[ωB97X-D3(BJ)] the gas-phase abstraction Ir(acac)(cod) + OH → Ir(CH3C(O)CHC(CH2)O)(cod) + H2O, acac: acetylacetonate, cod: 1,5-cyclooctadiene: activation entropy at 298 K and 1 bar (from separated reactants, doublet path) = -171.7 J/(mol K), zero-point contribution to the activation enthalpy (from separated reactants, doublet path) = 3.1 kJ/mol
[HSE06 on r2SCAN+rVV10 geometries] V_O point defect at the 180° DW on (010) in o-HfO2 (Pca2_1), locally Pbca boundary, tetragonal motif reversed, polar layers not offset, defect with charge +2 at (0.25, 0.75, 0.25) in the paraelectric parent cell, O site in 3-fold coordination, 106 Å² of boundary per defect, boundary motion via O ions crossing the metal-atom plane (remark: not checked against measurements): barrier for the same area of wall without the defect = 1.720 eV
[LAK] oxygen vacancy in TiN(001)/m-ZrO2(010)/TiN(001) stack with oxygen content raised by 5.5 atoms per nm², N = 9.2×10¹³ cm⁻², 2.0 Å from the electrode's outermost plane at interface 1, site with 1 Ti and 2 Zr bonds (remark: one site in one model; the defect moves or rebonds away from this site; includes another atom's leaving its site): number of Bader electrons that the electrode gains from the defect = 1.10
[scalar-relativistic r2SCAN] an isolated pair of neutral Se and Nb atoms, lowest electronic state found, spin-unrestricted: expectation value of S² (1.3 Å apart) = 3.76, expectation value of S² (1.4 Å apart) = 3.76, expectation value of S² (1.5 Å apart) = 3.76, expectation value of S² (1.6 Å apart) = 3.76, expectation value of S² (1.8 Å apart) = 3.77, expectation value of S² (2 Å apart) = 3.79